Calculated properties

* Ga$_3$Pd$_4$MgSr$_2$ (P-4m2, no. 115): r2SCAN bare conduction-electron plasma energy E$_p$ 4.90 eV, lowest principal unscreened plasma frequency 4.43 eV, lowest plasmon energy ħω_pl 11.41 eV, −Re(ε)/Im(ε) at a wavelength of 633 nm 1.2, opaque-surface solar absorptance α$_{sol}$ 29 %, luminous transmittance of a 10 nm thick film 42 %
* Mn$_3$Ti$_3$SiAs$_2$ (P-62m, no. 189): r2SCAN bare conduction-electron plasma energy E$_p$ 2.29 eV, lowest principal unscreened plasma frequency 1.97 eV, lowest plasmon energy ħω_pl 19.76 eV, opaque-surface solar absorptance α$_{sol}$ 47 %, luminous transmittance of a 10 nm thick film 25 %, spectral width of the hyperbolic regime 0.00 eV
* Co$_8$Mn (I4/mmm, no. 139): r2SCAN bare conduction-electron plasma energy E$_p$ 6.28 eV, lowest principal unscreened plasma frequency 6.14 eV, lowest plasmon energy ħω_pl 12.03 eV, −Re(ε)/Im(ε) at a wavelength of 633 nm 0.38, opaque-surface solar absorptance α$_{sol}$ 33 %, luminous transmittance of a 10 nm thick film 21 %
* TcZr$_2$ (Cmcm, no. 63): r2SCAN bare conduction-electron plasma energy E$_p$ 4.72 eV, lowest principal unscreened plasma frequency 3.72 eV, lowest plasmon energy ħω_pl 10.94 eV, opaque-surface solar absorptance α$_{sol}$ 42 %, luminous transmittance of a 10 nm thick film 18 %, spectral width of the hyperbolic regime 0.00 eV
* AuPdNi$_4$ (F-43m, no. 216): r2SCAN bare conduction-electron plasma energy E$_p$ 5.01 eV, lowest plasmon energy ħω_pl 7.81 eV, −Re(ε)/Im(ε) at a wavelength of 633 nm 0.34, opaque-surface solar absorptance α$_{sol}$ 32 %, luminous transmittance of a 10 nm thick film 21 %, mean imaginary dielectric constant ε₂ due to interband transitions at wavelengths of 800 to 2500 nm 42
* MgSi (P-1, no. 2): r2SCAN bare conduction-electron plasma energy E$_p$ 3.62 eV, lowest principal unscreened plasma frequency 2.76 eV, lowest plasmon energy ħω_pl 14.97 eV, opaque-surface solar absorptance α$_{sol}$ 47 %, luminous transmittance of a 10 nm thick film 17 %, spectral width of the hyperbolic regime 0.00 eV
* CoFe$_5$ (P4/mmm, no. 123): r2SCAN bare conduction-electron plasma energy E$_p$ 6.37 eV, lowest principal unscreened plasma frequency 6.08 eV, lowest plasmon energy ħω_pl 7.01 eV, −Re(ε)/Im(ε) at a wavelength of 633 nm 0.06, opaque-surface solar absorptance α$_{sol}$ 39 %, luminous transmittance of a 10 nm thick film 24 %
* Al$_2$ZnPd$_2$Sc (P-3m1, no. 164): r2SCAN bare conduction-electron plasma energy E$_p$ 5.61 eV, lowest principal unscreened plasma frequency 5.05 eV, lowest plasmon energy ħω_pl 14.67 eV, −Re(ε)/Im(ε) at a wavelength of 633 nm 0.65, opaque-surface solar absorptance α$_{sol}$ 35 %, luminous transmittance of a 10 nm thick film 36 %